DFT (r2SCAN) run on Ba2Cu3F10 (space group C2/m) finished: energy above hull = 22 meV/atom, cohesive energy = 4.42 eV/atom, density = 5.34 g/cm³
r2SCAN+U run on Na2ZnMnO4 (space group P2/m) finished: energy above hull = 26 meV/atom, density = 4.65 g/cm³